{"formula": "TiMo2Si6", "sg": "C222", "xc": "r²SCAN", "calculated E_g [eV]": 0.0}
{"formula": "ordered Hf0.75Zr0.25O2", "sg": "P-1", "xc": "G0W0 with spin-orbit coupling", "calculated E_g [eV]": 6.0}
{"formula": "TaNb2O7F", "sg": "Cmm2", "case": "nonmagnetic calculation", "xc": "HSE06", "calculated E_g [eV]": 3.9}
{"formula": "Ba24Sc23AlO60", "sg": "Pm", "xc": "r²SCAN", "calculated E_g [eV]": 3.1}
{"formula": "Cs2MgBr4", "sg": "Pnma", "xc": "HSE06", "calculated E_g [eV]": 5.5}
{"formula": "Y15GaGe16O56", "sg": "Cm", "xc": "HSE06", "calculated E_g [eV]": 5.0}
{"formula": "Zn2GeSe4", "sg": "I-4", "xc": "HSE06", "calculated E_g [eV]": 2.0}
{"formula": "Mg2Sn2AsP3", "sg": "C2", "xc": "r²SCAN", "calculated E_g [eV]": 1.6}
{"formula": "Li3GdI3Br3", "sg": "R3", "xc": "r²SCAN+rVV10", "calculated E_g [eV]": 2.3}
{"formula": "Zn2Ge2AsP3", "sg": "C2", "xc": "r²SCANh", "calculated E_g [eV]": 1.8}
{"formula": "CuScTeS", "sg": "P3m1", "xc": "HSE06", "calculated E_g [eV]": 1.2}
{"formula": "In31RuTe16Se32", "sg": "Cm", "xc": "HSE06", "calculated E_g [eV]": 1.5}